DFT results

formula	symmetry	method	result
VMo4	R-3m, #166	r²SCAN	ε_2^inter(3 eV) 23; ε_2^inter(5 eV) 17
MgCu2Al	Fm-3m, #225	r²SCAN	bare plasma frequency ω_pl 7.79 eV; root-mean-square Fermi velocity 12.1 ×10⁵ m/s; product of electrical resistivity ρ and carrier mean free path λ 10.1 ×10⁻¹⁶ Ω m²